Calculated properties

r2SCAN run on rhombohedral Ti₃Nb₂Mn₅ in R3m finished: maximum local moment m_max = 3.69 μB, magnetic polarization J = 0.00 T, abs(P(EF)) = 0.00 %, energy by which FM order is favored over the best competing order = -100.3 meV per magnetic atom
r2SCAN+rVV10 run on triclinic CuNiFeKrS₄ in P1 (remark: the magnetic order is undecided) finished: maximum local moment m_max = 3.38 μB, magnetic polarization J = 0.07 T, abs(P(EF)) = 28 %, energy by which FM order is favored over the best competing order = -146 meV per magnetic atom
r2SCAN+rVV10 run on HoMnPS in C2/m (remark: 4f moments left out) finished: maximum local moment m_max = 4.33 μB, magnetic polarization J = 0.00 T, energy by which FM order is favored over the best competing order = -282 meV per magnetic atom
r2SCAN+rVV10 run on rhombohedral RuO₃ in R3̄c (remark: the magnetic order is undecided) finished: maximum local moment m_max = 0.58 μB, magnetic polarization J = 0.00 T, abs(P(EF)) = 0.00 %, energy by which FM order is favored over the best competing order = -2.7 meV per magnetic atom
r2SCAN run on triclinic CaTi₂C₁₄S₄ in P1̄ (remark: the magnetic order is undecided) finished: maximum local moment m_max = 0.77 μB, magnetic polarization J = 0.00 T, abs(P(EF)) = 0.00 %, energy by which FM order is favored over the best competing order = -2 meV per magnetic atom
r2SCAN run on triclinic LiLa₂Cr₃O₆(CO₃)₂ in P1̄ (remark: the magnetic order is undecided) finished: maximum local moment m_max = 2.38 μB, magnetic polarization J = 0.00 T, energy by which FM order is favored over the best competing order = -75 meV per magnetic atom
r2SCAN run on Ti5MoAl2 in I4/mmm finished: maximum local moment m_max = 1.11 μB, magnetic polarization J = 0.27 T, abs(P(EF)) = 23 %, energy by which FM order is favored over the best competing order = 49 meV per magnetic atom
r2SCAN+U+rVV10 run on orthorhombic Ni₂SnRuO₆ in Pmn2₁ finished: maximum local moment m_max = 1.65 μB, magnetic polarization J = 0.00 T, abs(P(EF)) = 0.00 %
r2SCAN run on tetragonal LaCoC in P4/mmm finished: maximum local moment m_max = 1.29 μB, magnetic polarization J = 0.00 T, abs(P(EF)) = 0.00 %, energy by which FM order is favored over the best competing order = -98 meV per magnetic atom
r2SCAN run on hexagonal CoNiSn in P6₃/mmc finished: maximum local moment m_max = 1.66 μB, magnetic polarization J = 0.00 T, abs(P(EF)) = 0.00 %, energy by which FM order is favored over the best competing order = -54 meV per magnetic atom
r2SCAN run on NiPd2Cu2Au in P4/mmm finished: maximum local moment m_max = 1.03 μB, magnetic polarization J = 0.19 T, abs(P(EF)) = 54 %, energy by which FM order is favored over the best competing order = 5.9 meV per magnetic atom
r2SCAN run on orthorhombic Ca₅VP₄ in Pmc2₁ finished: maximum local moment m_max = 2.21 μB, magnetic polarization J = 0.00 T, energy by which FM order is favored over the best competing order = -36 meV per magnetic atom
r2SCAN run on FeAuSi2 in C2221 finished: maximum local moment m_max = 1.82 μB, magnetic polarization J = 0.00 T, abs(P(EF)) = 0.00 %, energy by which FM order is favored over the best competing order = -47 meV per magnetic atom
r2SCAN run on hexagonal FeSe finished: maximum local moment m_max = 3.29 μB, magnetic polarization J = 0.00 T, energy by which FM order is favored over the best competing order = -179 meV per magnetic atom
r2SCAN run on tetragonal Sr₈Mo₈O₂₃ in I4/mmm finished: maximum local moment m_max = 0.84 μB, magnetic polarization J = 0.01 T, abs(P(EF)) = 54 %
r2SCAN+rVV10 run on cubic Na₈LiV₄Mn₃H₂₄ in Pm3̄m finished: maximum local moment m_max = 3.33 μB, magnetic polarization J = 0.57 T, abs(P(EF)) = 100 %, energy by which FM order is favored over the best competing order = -80 meV per magnetic atom